Simulation summary

Crystal & System & Method & Remark & W 4f7/2 binding energy (referenced to the Fermi level, calibrated to one measured line) [eV] & ΔBE(W 4f7/2) vs. the substrate peak [eV] \\
\hline
uncovered (110) face of tungsten & surface W atom (bonded to 10 W, and to S of the adsorbate; level with the adsorbate-free surface's top heavy atom; one of 2 alike) beside reacted MeSH (split into CH3S (on W) and H (on W)), areal coverage of 0.88 per square nanometer & RPBE ΔSCF on r2SCAN+rVV10 geometries & its lab check passed, but had no case like this; other products may be lower & 31.18 & -0.21 \\